{"compound": "BaFCl", "space_group": "F-43m, #216", "system": "at 8 GPa", "method": "PBE0", "computed Eg (direct) [eV]": 8.973}